Simulation summary

## stannite Cu₂CdSiTe₄ (I-42m, #121)
HSE06 with spin-orbit coupling where it matters, averaged at 300 K, over all directions results
mean hole mass in HSE06: 0.42 mₑ

## ZnSnSbP (Cc, #9)
HSE06 with spin-orbit coupling where it matters, averaged at 300 K, over all directions results
mean hole mass in HSE06: 0.22 mₑ

## InGa2N3 (Cmc21)
HSE06 with spin-orbit coupling where it matters, averaged at 300 K, over all directions results
mean hole mass in HSE06: 1.43 mₑ

## kesterite Ag₂ZnGeS₄
HSE06 with spin-orbit coupling where it matters, averaged at 300 K, over all directions results
mean hole mass in HSE06: 1.01 mₑ

## Ga2SiTe (I-42d)
HSE06 with spin-orbit coupling where it matters, averaged at 300 K, over all directions results
mean hole mass in HSE06: 0.35 mₑ

## Ag₃PSe₄ (Pmn2₁, #31)
HSE06 with spin-orbit coupling where it matters, averaged at 300 K, over all directions results
mean hole mass in HSE06: 1.15 mₑ

## Hg₂Cd₃SeS₄ (I-4m2, #119)
HSE06 with spin-orbit coupling where it matters, averaged at 300 K results
mean hole mass in HSE06: 1.06 mₑ

## OsSbS (P21/c)
HSE06 with spin-orbit coupling where it matters, averaged at 300 K, over all directions results
mean hole mass in HSE06: 1.28 mₑ